{"formula": "ScCo4Au", "sg": "F-43m", "case": "Ga_Au, 1 out of 4", "xc": "r²SCAN", "remark": "doubtful", "net spin magnetization integrated over the cell [Bohr magnetons]": 24.26}
{"formula": "NiAl5", "sg": "I4/mcm", "case": "neutral Al-on-Ni antisite, 48-atom cell", "xc": "r²SCAN", "mean outward relaxation of the nearest neighbours around the defect [Å]": 0.105, "largest host-atom relaxation distance [Å]": 0.109}
{"formula": "Pd6AuZn2", "case": "(010) slab, ~11 Å thick ({001} of the parent tetragonal lattice), outermost Pd replaced by Cu", "xc": "HSE06", "calculated band gap [eV]": 0.0}
{"formula": "Rh2Pd13(001)", "sg": "P-1", "case": "7.6-Å-thick slab", "xc": "HISS", "calculated band gap [eV]": 0.0}
{"formula": "Sr2FeMoO6", "sg": "I4/m", "case": "(100) surface, 5.5 Å film", "xc": "PBEsol+SOC", "EA [eV]": 3.0}
{"formula": "Fe3Si", "sg": "Fm-3m", "case": "Mo_Fe (next to 4 Fe and 4 Si), 8.33% Mo substitution", "xc": "PBEsol", "density of states N(E) averaged over approximately E_F ± 0.4 eV [states/eV per atom]": 0.882, "spin polarisation in the vicinity of the Fermi level [%]": 18.11, "net spin magnetization integrated over the cell [Bohr magnetons]": 15.36, "largest local magnetic moment (spin contribution) [Bohr magnetons]": 2.320}
{"formula": "Ba3AlO5", "sg": "I4/mcm", "case": "Y_Ba (10-fold site), 1 out of 24", "xc": "r²SCAN+SOC", "remark": "doubtful: it includes the strain energy of another functional's geometry", "substitutional energy [eV]": -2.7}
{"formula": "Rh6CuAl5", "sg": "C2/m", "case": "Cu_Rh^{0} (next to 6 Al and 2 Cu), 36 atoms per supercell", "xc": "r²SCAN", "mean outward relaxation of the nearest neighbours around the defect [Å]": 0.015, "largest host-atom relaxation distance [Å]": 0.077}